The complex formed by a Sr dopant on a Hf site and H in an interstitial position in monoclinic hafnium dioxide (P21/c) (charge -1, atom: Sr with 7 O at 2.27 to 2.46 Å and 1 H at 2.76 Å, part of the defect) was studied in HSE06 ΔSCF on r2SCAN geometries (remark: such values missed their lab check, which had only other elements), where its Sr 3d BE shift referenced to the strontium-on-hafnium defect with charge -2 equals 0.42 eV.